DFT results

PtSn4 in C2/c, neutral O interstitial, 30-atom cell
functional: r2SCAN meta-GGA
density of states within about 0.4 eV of the Fermi energy: 0.298 states/eV per atom

C₂NbSi in Cm, no. 8, at a (112̄0) biaxial strain of +1.2%, indices referred to the ordered structure's axes
functional: r2SCAN meta-GGA
density of states within about 0.4 eV of the Fermi energy: 0.267 states/eV per atom

Ni₃Sn in Pmmn, no. 59, neutral Ni vacancy (site 1 of 2), 32-atom supercell
functional: r2SCAN meta-GGA
density of states within about 0.4 eV of the Fermi energy: 0.765 states/eV per atom

Al₃Ni₄Sn in Im3̄m, no. 229, neutral Al on the Ni site, 32-atom supercell
functional: DFT-LDA
density of states within about 0.4 eV of the Fermi energy: 0.302 states/eV per atom

Nb₅Se₄ in I4/m, no. 87, neutral Nb vacancy (12-fold site), 27-atom supercell
functional: GFN1-xTB (tight binding)
density of states within about 0.4 eV of the Fermi energy: 1.388 states/eV per atom

BiInNi₃ in P6̄m2, no. 187, neutral Ni on the In site, 30-atom supercell
functional: DFT-LDA
density of states within about 0.4 eV of the Fermi energy: 0.890 states/eV per atom
net spin magnetisation per cell: 0.000 Bohr magnetons
largest on-site spin moment: 0.000 Bohr magnetons

Nb3CN2 in Amm2, neutral N-on-C antisite, 30-atom cell
functional: r2SCAN meta-GGA
density of states within about 0.4 eV of the Fermi energy: 0.355 states/eV per atom

alpha-Bi₂Pd in C2/m, no. 12, Sn-on-Bi substitution (3-fold site), 4.17% Sn substitution
functional: DFT (PBE)
density of states within about 0.4 eV of the Fermi energy: 0.450 states/eV per atom

SnGe7Si2 in Cm, neutral Ge-on-Sn antisite, 40-atom cell
functional: DFT (PBE)
density of states within about 0.4 eV of the Fermi energy: 0.054 states/eV per atom

Ta6AuSb in Pm-3
functional: AM05
remark: doubtful
density of states within about 0.4 eV of the Fermi energy: 1.075 states/eV per atom

AsCuPY in P4/nmm, no. 129
functional: DFT (PBEsol)
density of states within about 0.4 eV of the Fermi energy: 0.222 states/eV per atom

ZrTiVN3 in P3m1
functional: TPSS
density of states within about 0.4 eV of the Fermi energy: 0.541 states/eV per atom